DFT results

Calculations on Zn3Rh4V [R-3m, #166] with r²SCAN yield a volume of 13.3 Å³ per atom. With r2SCAN+U, we obtain for BaW4O12 [Im-3m] a volume of 13.6 Å³ per atom. With r²SCAN, we obtain for AgPt8Y3 [R3m, #160] a volume of 18.3 Å³ per atom. Calculations on Ru3W [Pmmn, #59] with r²SCAN yield a volume of 14.1 Å³ per atom. Calculations on Cs2Pb2Ti2O7 [P-3m1] with r²SCAN yield a volume of 21.3 Å³ per atom. Calculations on Sr3GeO5 [P-43m] with r²SCAN yield a volume of 16.6 Å³ per atom. With r²SCAN, we obtain for BiCaNa2F8 [Pmmm, #47] a volume of 13.5 Å³ per atom. With r2SCAN+rVV10, we obtain for C12H19Cl3O3Si2 [P-1] a volume of 10.4 Å³ per atom.